Calculated properties

Q: What does HSE06@PBE give for indium gallium aluminum arsenide (InGa$_2$Al$_3$As$_6$) (space group Cm)?
A: The calculated electronic band gap is 1.56 eV.

Task: estimate the GLLB-SC result for C$_2$SiTi (space group P3m1).
Answer: calculated electronic band gap 1.88 eV

Task: estimate the GGA-PBEsol result for a (110) slab of argutite (GeO$_2$) (15.6 Å film).
Answer: conduction band minimum below the vacuum level 6.37 eV

Q: What does GGA-PBEsol give for the point defect V$_\text{Mg}$ (q = 0) (site 3 of 3) in magnesium zinc sulfide (Mg$_3$Zn$_5$S$_8$) (space group Pm) (32-atom cell) (remark: doubtful: the moment doesn't fit the electron count, so bands are partly filled on this k-mesh)?
A: The calculated widest band gap in the vicinity of the Fermi level is 2.051 eV and the calculated gap between the highest occupied and lowest unoccupied levels is 0.000 eV.

Q: What does r²SCAN+D3(BJ) give for AgCdAsS3 (space group Cc) (remark: doubtful: it includes the strain energy of another functional's geometry)?
A: The ΔE$_f$ is -0.43 eV per atom.

Task: estimate the DFT-LDA result for the point defect V$_\text{O}$ (q = 0) in ilmenite CdO$_3$Sn (30-atom cell, from the pure elements) (remark: doubtful: it includes the strain energy of another functional's geometry).
Answer: formation enthalpy 4.10 eV

Q: What does r2SCAN meta-GGA give for Si (space group C2/m)?
A: The calculated direct band gap is 0.732 eV.
Measurements on Si (phase not stated) find a smallest direct gap of 3.4 eV (4 K).

Q: What does r2SCAN meta-GGA give for indium gold antimonide (In$_2$Au$_3$Sb$_5$) (space group R3m) (remark: doubtful: it includes the strain energy of another functional's geometry)?
A: The ΔE$_f$ is 0.04 eV per atom.